Simulation summary

Compound  Symmetry  Case  Functional  Remark  Result
PdCuO₂  I4₁22  temperature: 300  Boltzmann equation in r2SCAN+U  without scattering by spins  average lattice thermal conductivity at 300 K (r2SCAN+U) 60.7 W/mK; r2SCAN+U BTE phonon thermal conductivity κ_ph in the direction of poorest heat conduction at 300 K 58.29 W/mK; ratio of maximum to minimum directional lattice thermal conductivity at 300 K from the Boltzmann transport equation with r2SCAN+U 1.06
LuCu6Ta7O22  C2  temperature: 300  Boltzmann equation in r2SCAN+U  -  average lattice thermal conductivity at 300 K (r2SCAN+U) 1.99 W/mK; r2SCAN+U BTE phonon thermal conductivity κ_ph in the direction of poorest heat conduction at 300 K 1.59 W/mK; ratio of maximum to minimum directional lattice thermal conductivity at 300 K from the Boltzmann transport equation with r2SCAN+U 1.42; mean relative phonon linewidth at 300 K (r2SCAN+U) 3.3 %; off-diagonal share of the phonon thermal conductivity at 300 K in an r2SCAN+U BTE calculation 40.37 %
Ag2Ni3Mn3FePd(AsO4)2(PO4)4  C2  temperature: 300  Boltzmann equation in r2SCAN+U  without scattering by spins  average lattice thermal conductivity at 300 K (r2SCAN+U) 1.33 W/mK; r2SCAN+U BTE phonon thermal conductivity κ_ph in the direction of poorest heat conduction at 300 K 1.13 W/mK; ratio of maximum to minimum directional lattice thermal conductivity at 300 K from the Boltzmann transport equation with r2SCAN+U 1.38
SnNiO₃  R3c  temperature: 300  Boltzmann equation in r2SCAN+U  without scattering by spins  average lattice thermal conductivity at 300 K (r2SCAN+U) 19.6 W/mK; r2SCAN+U BTE phonon thermal conductivity κ_ph in the direction of poorest heat conduction at 300 K 18.58 W/mK; ratio of maximum to minimum directional lattice thermal conductivity at 300 K from the Boltzmann transport equation with r2SCAN+U 1.17
Cr₂NiO₇  Cmcm  temperature: 300  Boltzmann equation in r2SCAN+U  without scattering by spins  average lattice thermal conductivity at 300 K (r2SCAN+U) 1.42 W/mK; r2SCAN+U BTE phonon thermal conductivity κ_ph in the direction of poorest heat conduction at 300 K 1.13 W/mK; ratio of maximum to minimum directional lattice thermal conductivity at 300 K from the Boltzmann transport equation with r2SCAN+U 1.73
FeMgF₄  Cmmm  temperature: 300  Boltzmann equation in r2SCAN+U  without scattering by spins  average lattice thermal conductivity at 300 K (r2SCAN+U) 9.70 W/mK; r2SCAN+U BTE phonon thermal conductivity κ_ph in the direction of poorest heat conduction at 300 K 8.14 W/mK; ratio of maximum to minimum directional lattice thermal conductivity at 300 K from the Boltzmann transport equation with r2SCAN+U 1.46
NiMoB₂O₆  R3̄  temperature: 300  Boltzmann equation in r2SCAN+U  without scattering by spins  average lattice thermal conductivity at 300 K (r2SCAN+U) 17.7 W/mK; r2SCAN+U BTE phonon thermal conductivity κ_ph in the direction of poorest heat conduction at 300 K 15.18 W/mK; ratio of maximum to minimum directional lattice thermal conductivity at 300 K from the Boltzmann transport equation with r2SCAN+U 1.25
AlBe₄CuO₆  R3̄m  temperature: 300  Boltzmann equation in r2SCAN+U  -  average lattice thermal conductivity at 300 K (r2SCAN+U) 99.2 W/mK; r2SCAN+U BTE phonon thermal conductivity κ_ph in the direction of poorest heat conduction at 300 K 42.88 W/mK; ratio of maximum to minimum directional lattice thermal conductivity at 300 K from the Boltzmann transport equation with r2SCAN+U 2.97; mean relative phonon linewidth at 300 K (BTE, r2SCAN+U) 0.35 %; off-diagonal share of the phonon thermal conductivity at 300 K in an r2SCAN+U BTE calculation 0.29 %